Computed values

ordered NiGe0.25Si0.75 (space group R3, rhombohedral) (-3.6% equibiaxial strain in (0001), other strain components zero) was studied in r²SCAN, where its D(E) averaged from about 0.2 eV below to about 0.2 eV above E_F equals 0.295 states/eV per atom, its energy relative to the unstrained structure equals 43.88 meV atom⁻¹ and its half-trace of the in-plane stress tensor (compression negative) equals -18.61 GPa.

Within PBE, Ti4ZnSnN2 (space group P-6m2) (-1% biaxial strain in the (0001) plane) is found to have a D(E) averaged from about 0.2 eV below to about 0.2 eV above E_F of 0.540 states/eV per atom.

Within PBE, LiPtCu (space group Imma) is found to have a D(E) averaged from about 0.2 eV below to about 0.2 eV above E_F of 0.388 states/eV per atom.

GePbCSn (space group R3m, rhombohedral) was studied in LAK, where its D(E) averaged from about 0.2 eV below to about 0.2 eV above E_F equals 0.182 states/eV per atom and its average electron speed at the Fermi level equals 4.457 10⁵ m/s.

C16 Zr2Ni (space group I4/mcm, tetragonal) was studied in PBEsol, where its D(E) averaged from about 0.2 eV below to about 0.2 eV above E_F equals 1.096 states/eV per atom.

BiPd (space group P63/mmc, hexagonal) was studied in WC, where its D(E) averaged from about 0.2 eV below to about 0.2 eV above E_F equals 0.493 states/eV per atom and its average electron speed at the Fermi level equals 8.207 10⁵ m/s.

Within LDA, rutile-type ruthenium dioxide is found to have a D(E) averaged from about 0.2 eV below to about 0.2 eV above E_F of 0.574 states/eV per atom.

NaLiAu2Ge2 (space group Imm2) was studied in PBE+D3, where its D(E) averaged from about 0.2 eV below to about 0.2 eV above E_F equals 0.267 states/eV per atom.

ordered Ta0.5Nb0.5W (space group P2/m, monoclinic) (under uniaxial strain of -3% in the [100] direction, other dimensions fixed) was studied in PBEsol, where its D(E) averaged from about 0.2 eV below to about 0.2 eV above E_F equals 0.627 states/eV per atom, its energy relative to the unstrained structure equals 18.10 meV atom⁻¹ and its uniaxial stress (+ tensile, − compressive) equals -12.35 GPa.

Fe2Co2Pd3Ni (space group P2/m) was studied in PBE, where its D(E) averaged from about 0.2 eV below to about 0.2 eV above E_F equals 0.910 states/eV per atom, its degree of spin polarisation around E_F equals -69.59 % and its largest single-site spin moment (m_max) equals 2.952 μB.

Within r²SCAN, CoPt3AgCd3 (space group P4mm, tetragonal) is found to have a D(E) averaged from about 0.2 eV below to about 0.2 eV above E_F of 0.385 states/eV per atom, a degree of spin polarisation around E_F of -10.70 % and a largest single-site spin moment (m_max) of 1.988 μB.

NiCu9 (space group P-6m2, hexagonal) was studied in r²SCAN, where its D(E) averaged from about 0.2 eV below to about 0.2 eV above E_F equals 0.381 states/eV per atom, its degree of spin polarisation around E_F equals -11.12 % and its largest single-site spin moment (m_max) equals 0.308 μB.

Within rev-vdW-DF2, NiCu5 (space group R-3m, rhombohedral) (fixed PtCu5 cell) is found to have a D(E) averaged from about 0.2 eV below to about 0.2 eV above E_F of 0.538 states/eV per atom.

Within PBEsol, Ni2PdIn3 (space group Cmmm, orthorhombic) (+3% equibiaxial strain in (001), other strain components zero) is found to have a D(E) averaged from about 0.2 eV below to about 0.2 eV above E_F of 0.548 states/eV per atom, an energy relative to the unstrained structure of 26.14 meV atom⁻¹ and a half-trace of the in-plane stress tensor (compression negative) of 7.162 GPa.

TaGe (space group F-43m, cubic) was studied in PBEsol, where its D(E) averaged from about 0.2 eV below to about 0.2 eV above E_F equals 0.825 states/eV per atom and its average electron speed at the Fermi level equals 3.835 10⁵ m/s.

GeSiCSn (space group P3m1, trigonal) was studied in revPBE, where its D(E) averaged from about 0.2 eV below to about 0.2 eV above E_F equals 0.219 states/eV per atom.

Ni3Sn4 (space group C2/m) (-0.5% biaxial strain in the (001) plane) was studied in AM05, where its D(E) averaged from about 0.2 eV below to about 0.2 eV above E_F equals 0.402 states/eV per atom.

CoPt2NiSi4 (space group Pm, monoclinic) (ε_[001] = -1%, uniaxial) was studied in PBEsol, where its D(E) averaged from about 0.2 eV below to about 0.2 eV above E_F equals 0.259 states/eV per atom, its energy relative to the unstrained structure equals 0.885 meV atom⁻¹ and its uniaxial stress (+ tensile, − compressive) equals -2.087 GPa.

HgBiO2 (space group P63/mmc, hexagonal) (at 6 gigapascals) was studied in PBE, where its D(E) averaged from about 0.2 eV below to about 0.2 eV above E_F equals 0.534 states/eV per atom.

In2Cu (space group Fm-3m) was studied in r2SCAN+D3(BJ), where its D(E) averaged from about 0.2 eV below to about 0.2 eV above E_F equals 0.318 states/eV per atom and its average electron speed at the Fermi level equals 13.19 10⁵ m/s.

Ti3MoCo2 (space group Fmm2, orthorhombic) (ε_[100] = +3%, uniaxial) was studied in PBE, where its D(E) averaged from about 0.2 eV below to about 0.2 eV above E_F equals 1.276 states/eV per atom, its energy relative to the unstrained structure equals 7.393 meV atom⁻¹ and its uniaxial stress (+ tensile, − compressive) equals 5.869 GPa.

molybdenum phosphide (MoP) (space group P63/mmc, hexagonal) was studied in r²SCAN, where its D(E) averaged from about 0.2 eV below to about 0.2 eV above E_F equals 0.401 states/eV per atom.

Within PBE, EuGeN2 (space group P3m1) (on the lattice of EuSnN2) (remark: doubtful) is found to have a D(E) averaged from about 0.2 eV below to about 0.2 eV above E_F of 1.168 states/eV per atom and a degree of spin polarisation around E_F of 88.60 %.

Within PBE, CrWN2 (space group P-3m1, trigonal) (remark: doubtful) is found to have a D(E) averaged from about 0.2 eV below to about 0.2 eV above E_F of 0.689 states/eV per atom and an average electron speed at the Fermi level of 4.340 10⁵ m/s.